DFT results

Formula & Symmetry & Case & Method & Remark & Result \\
\hline
fluorinated monoclinic HfO₂(001) surface with 7.6 bridging F atoms per nm² & - & C atom (bonded to 2 H, C and Zn) of intact adsorbed ZnEt2, coverage 0.95 per nm² & r²SCAN on r²SCAN+rVV10 geometries & one of several forms of this termination; the surface is metastable, as it has a lower form & ground-state q_Bader(C) -0.24 e; Bader charge on core-ionised C, counting the hole's positive charge -1.11 e; ΔN_Bader of the adsorbate (core-hole state minus ground state, overestimates charge transfer) 0.13 \\
clean rutile TiO₂(110) & - & C atom (in C2H6Al; bonded to 3 H and Al; C-Al 1.98 Å) of the adsorbed product of the step AlMe3 → AlMe2* + Me*, coverage 0.87 per nm² & r²SCAN on r²SCAN+rVV10 geometries & the product may have lower forms & ground-state q_Bader(C) -0.63 e; Bader charge on core-ionised C, counting the hole's positive charge -1.33 e; ΔN_Bader of the adsorbate (core-hole state minus ground state, overestimates charge transfer) 0.11 \\
Mo(110) (clean surface) & - & C atom (in C2H6NSi; bonded to 3 H and N; one of 2 alike) of reacted SiH3(NMe2) (split into C2H6NSi (on Mo) and 3 × H (on Mo)), coverage 0.89 per nm² & r²SCAN on r²SCAN+rVV10 geometries & other products may be lower & ground-state q_Bader(C) 0.41 e \\
Ru(0001) (clean surface) & - & C atom (bonded to 3 H and C; one of 8 alike) of intact adsorbed Hf(OiPr)4, coverage 0.63 per nm² & r²SCAN on r²SCAN+rVV10 geometries & - & ground-state q_Bader(C) -0.02 e; Bader charge on core-ionised C, counting the hole's positive charge -1.11 e; ΔN_Bader of the adsorbate (core-hole state minus ground state, overestimates charge transfer) 0.45; range of initial-state C 1s core-level shifts among like atoms (max − min) 0.74 eV \\
β-Si3N4(0001) with 6.0 NH2 and 6.0 NH per nm² & - & C atom (in a molecule with no bond to the surface; bonded to N and 2 C; C-N 1.37 Å, C-C 1.40 to 1.41 Å) of intact adsorbed benzotriazole, coverage 0.67 per nm² & r²SCAN on r²SCAN+rVV10 geometries & - & ground-state q_Bader(C) 0.43 e; Bader charge on core-ionised C, counting the hole's positive charge -0.84 e; ΔN_Bader of the adsorbate (core-hole state minus ground state, overestimates charge transfer) 0.08 \\
adsorbate-free (111) surface of CoSi₂ with Si/Co/Si as its top three atomic layers & - & C atom (bonded to H and 2 C; one of 4 alike) of intact adsorbed ZrCp(NMe2)3, coverage 0.91 per nm² & r²SCAN on r²SCAN+rVV10 geometries & partly dissociated, with a bond stretched by over 18%; the hole is probably overscreened in this small cell; a charge-transfer final state, so the main line may lie higher & Bader charge on core-ionised C, counting the hole's positive charge -1.26 e; ΔN_Bader of the adsorbate (core-hole state minus ground state, overestimates charge transfer) 0.69 \\
(111)-oriented TiN with one NH on every N site of the next growth layer & - & C atom (in C2H5Zn; bonded to 2 H, C and Zn) of the adsorbed product of the step N-H* + ZnEt2 → N-ZnEt* + C2H6, coverage 1.08 per nm² & r²SCAN on r²SCAN+rVV10 geometries & an idealized termination; the product may have lower forms; the hole is probably overscreened in this small cell & Bader charge on core-ionised C, counting the hole's positive charge -1.12 e; ΔN_Bader of the adsorbate (core-hole state minus ground state, overestimates charge transfer) 0.48 \\
Ir(111) (clean surface) & - & C atom (bonded to 3 H and C; one of 4 alike) of intact adsorbed Zr(NEtMe)4, coverage 0.63 per nm² & r²SCAN on r²SCAN+rVV10 geometries & - & ground-state q_Bader(C) -0.03 e; range of initial-state C 1s core-level shifts among like atoms (max − min) 0.43 eV \\
chlorinated (0001) surface of α-Al₂O₃ carrying 5.1 terminal (singly bonded) Cl and 5.1 bridging OH per nm² & - & C atom (in C9H24HfN3; bonded to 2 H, N and C; one of 3 alike) of the adsorbed product of the step O-H* + Hf(NEtMe)4 → O-Hf(NEtMe)3* + HNEtMe, coverage 0.73 per nm² & r²SCAN on r²SCAN+rVV10 geometries & the product may have lower forms & ground-state q_Bader(C) 0.34 e; Bader charge on core-ionised C, counting the hole's positive charge -0.77 e; ΔN_Bader of the adsorbate (core-hole state minus ground state, overestimates charge transfer) 0.15; range of initial-state C 1s core-level shifts among like atoms (max − min) 0.25 eV \\
clean (101̄0) surface of AlN & - & C atom (in C4F3; bonded to F and C, and to N of the surface) of reacted hexafluorobutadiene (split into 3 × F (on Al) and C4F3 (on Al and N)), coverage 1.08 per nm² & r²SCAN on r²SCAN+rVV10 geometries & other products may be lower; less sure, as electrons probably drifted into a level that the hole pulls down & Bader charge on core-ionised C, counting the hole's positive charge 0.26 e; ΔN_Bader of the adsorbate (core-hole state minus ground state, overestimates charge transfer) 1.31 \\
NH₂/H-terminated Si(100)-(2×1) (one of each per dimer, all NH₂ on the same side of the dimer row) & - & C atom (bonded to 2 H, C and Ga; one of 3 alike) of intact adsorbed GaEt3, coverage 0.85 per nm² & r²SCAN on r²SCAN+rVV10 geometries & - & ground-state q_Bader(C) -0.31 e; Bader charge on core-ionised C, counting the hole's positive charge -1.15 e; ΔN_Bader of the adsorbate (core-hole state minus ground state, overestimates charge transfer) 0.09; range of initial-state C 1s core-level shifts among like atoms (max − min) 0.23 eV \\
Si₂N₂O & Cmc2₁, #36 & C_{N}-C_{N} complex, charge +2, atom: C with 1 C at 1.42 Å and 3 Si at 1.88 to 1.94 Å, part of the defect & r2SCAN meta-GGA & - & C Bader charge q (ground state) -1.60 e \\